formula	space group	theory	small-sphere absorption in water over the 400–700 nm range [μm²/μm³]	small-sphere absorption in water over the 700–1350 nm range [μm²/μm³]
Pd<sub>4</sub>AuSb	C2/m, #12	r2SCAN	20	4.6
Y<sub>6</sub>As<sub>5</sub>	C2/m, #12	r2SCAN+rVV10	13	7.2